Compound & Symmetry & Method & Remark & Result \\
\hline
HfOSCl6 & P21/c & r²SCAN+rVV10 & - & energy above the ground-state hull 0.0 meV per atom; cohesion energy 3.81 eV/atom; density 3.22 g/cm^3; ΔE$_f$ with SOC -1.533 eV/atom \\
YScNb$_2$Ge$_2$ & #99 & DFT (r2SCAN) & - & ε$_2$ at 0.5 eV excluding the intraband (Drude) term 25; ε$_2$ at 0.75 eV excluding the intraband (Drude) term 17; ε$_2$ at 1 eV excluding the intraband (Drude) term 16; ε$_2$ at 1.25 eV excluding the intraband (Drude) term 19; ε$_2$ at 1.5 eV excluding the intraband (Drude) term 22; ε$_2$ at 2 eV excluding the intraband (Drude) term 19 \\
Cu$_2$Au$_8$Sn & #65 & DFT (r2SCAN) & - & reflectance at 450 nm 56 %; reflectance at 550 nm 62 %; reflectance at 633 nm 69 %; reflectance at 650 nm 70 % \\
La$_2$Ni$_5$Ga$_4$ & #69 & DFT (r2SCAN) & - & electric field gradient (EFG) V$_{zz}$ at lanthanum nuclei -8.50 ×10²¹ V/m²; asymmetry parameter η of the La EFG tensor 0.71; modulus of the lanthanum nuclear quadrupole coupling e²Qq/h 42.4 MHz; highest La NQR frequency 8.58 MHz; electric field gradient (EFG) V$_{zz}$ at gallium nuclei -8.27 ×10²¹ V/m²; asymmetry parameter η of the Ga EFG tensor 0.30 \\
CaY$_2$ZrAs$_4$ & #10 & DFT (r2SCAN) & metallic, and in good metals electrons carry most of the heat & ratio of bulk modulus to shear modulus 1.48; longitudinal speed of sound 5.38 km/s; transverse speed of sound 3.21 km/s; average sound velocity 3.55 km/s; Debye temperature 368 K; theoretical minimum κ$_L$ 0.80 W/(m·K) \\
Hf$_2$Mn$_2$Ga & #127 & DFT (r2SCAN) & - & formation energy -0.17 eV/atom \\
MgPd$_2$Au$_5$ & #55 & DFT (r2SCAN) & - & real part of the dielectric function at 633 nm -9.7; imaginary part of the dielectric function at 633 nm 14 \\
NaCe$_2$TaO$_6$ & #14 & hybrid DFT (HSE06) & - & max. abs. magnetic moment per Ce atom (within atomic spheres) 0.94 μ_B \\
Ca$_2$NbN$_3$ & #64 & hybrid DFT (HSE06) & - & calculated minimum direct energy gap 2.80 eV; calculated E$_g$ (with SOC) 2.80 eV \\
Ba$_2$TiTaS$_6$ & #166 & DFT (r2SCAN) & - & ⟨q$_{Bader}$⟩(Ba) 1.56 e; ⟨q$_{Bader}$⟩(Ti) 1.77 e; ⟨q$_{Bader}$⟩(Ta) 2.09 e; ⟨q$_{Bader}$⟩(S) -1.16 e \\
FrYSiS$_4$ & #19 & r²SCAN+rVV10 & - & average atomic basin volume of francium from Bader analysis 42.4 Å3; average atomic basin volume of yttrium from Bader analysis 14.7 Å3; average atomic basin volume of silicon from Bader analysis 5.4 Å3; average atomic basin volume of sulfur from Bader analysis 31.6 Å3 \\
KAc2Cl7 & R-3m & hybrid DFT (HSE06) & - & calculated minimum direct energy gap 6.38 eV; calculated E$_g$ (with SOC) 6.37 eV; calculated direct gap E$_g$,dir with spin-orbit coupling included 6.38 eV \\
Zr4RhGa & I422 & DFT (r2SCAN) & - & 4p-projected electron count per Ga site in the occupied bands 2.5; DOS-weighted average of E − E$_F$ over occupied Ga 4p states -2.34 eV \\
Na2CaMgF6 & P21/c & DFT (r2SCAN) & - & CBM effective mass 0.57 m_0 \\
Y$_2$(SO$_4$)$_3$ & #15 & DFT (r2SCAN) & - & dE_g/dP 69.0 meV/GPa; calculated V(dE_g/dV) -4.55 eV; calculated a$_V$ (lowest direct gap) -3.98 eV; bulk modulus −V(∂P/∂V) 65.9 GPa \\
Na$_2$Mn$_2$Si$_2$O$_7$ & #14 & r²SCAN+U & - & electron effective mass along the b axis 0.46 m_0; electron effective mass along a direction 20° from the reciprocal axis c* 0.47 m_0; m$_e$* (17° from [10$\bar{1}$]) 0.48 m_0 \\